Calculated properties

* ZnHg3S3Te (Pm): Stillinger-Weber (force field) lowest zone-center optical phonon frequency (negative if imaginary) 54.95 1/cm
* NiIrW2 (Pmm2): SOGGA11 mean atomic volume 14.5 Å^3/atom
* YScInN3 (Imm2): PBEsol bulk modulus K 182 GPa
* Mg3Pb3Se5Te (P3m1): LDA (remark: doubtful: it includes the strain energy of another functional's geometry) ΔEf -0.65 eV/atom
* Ti2NAs (P63/mmc), on the lattice of Ti2NP: r²SCAN e-ph resistivity at 300 K (I ∥ ab) 22.18 uOhm cm, phonon-limited resistivity along the c axis at 300 K 22.45 uOhm cm, electron-phonon coupling constant λ 0.212, electronic mean free path at T = 300 K 12.49 nm
* TiSrSi2O7 (Cmcm), -0.75% uniaxial strain along [001]: r²SCAN length of lattice vector a 5.362 Å, unit cell dimension b 14.48 Å, unit cell dimension c 7.030 Å, crystal density 3.695 g cm⁻³, mean NN distance 1.712 Å, minimum distance from O to its nearest neighbors 1.589 Å
* Cd2Au2YMg (P-3m1), +1.5% biaxial strain in the (0001) plane, other dimensions held: HSE06 calculated bandgap 0.00 eV
* AuNb4C2S (P-6m2): PBEsol average DOS within approximately ±0.2 eV of the Fermi level 0.384 states/eV per atom, VRH shear modulus G 101.9 GPa, Hill-averaged Young's modulus 264.5 GPa, elastic constant C11 347.8 GPa, elastic constant C12 109.5 GPa, elastic constant C13 180.3 GPa
* Hf2TiSe3S3 (P1): PET-OMAD-S+D3(BJ) (machine-learned potential) lowest zone-center optical phonon frequency (negative if imaginary) 66.34 1/cm
* Al3Mn2Hf2 (P6/mmm): PBEsol (remark: not the ground state) bulk modulus K 108 GPa
* Mo2HfN2 (Immm): PBEsol ΔEf -0.78 eV/atom
* Li2NaSb (Amm2): WC (remark: doubtful) direction-averaged hole mass mh (harmonic mean) 0.462 m_e